{"formula": "magnesium aluminium oxide spinel", "sg": "Fd-3m", "xc": "r2SCAN+rVV10", "ρ [g/cm^3]": 3.60, "decomposition energy (negative if stable) [meV/atom]": -33, "atomisation energy per atom [eV atom⁻¹]": 6.26, "observed": "density = 3.58 g/cm³ (293 K), cohesive energy = 6.101 eV per atom"}
{"formula": "hexagonal SrMoN₂ (strontium molybdenum nitride)", "sg": "P6₃/mmc", "xc": "PBE", "ρ [g/cm^3]": 7.04, "atomisation energy per atom [eV atom⁻¹]": 5.23, "electronic DOS g(EF) [per eV per atom]": 0.04}
{"formula": "CsAu2As", "sg": "Fd-3m", "xc": "r²SCAN", "ρ [g/cm^3]": 5.90, "atomisation energy per atom [eV atom⁻¹]": 2.94}
{"formula": "cubic LaIrTe (lanthanum iridium telluride)", "sg": "P2₁3", "xc": "PBE", "ρ [g/cm^3]": 9.50, "decomposition energy (negative if stable) [meV/atom]": 267, "atomisation energy per atom [eV atom⁻¹]": 5.52, "electronic DOS g(EF) [per eV per atom]": 0.01}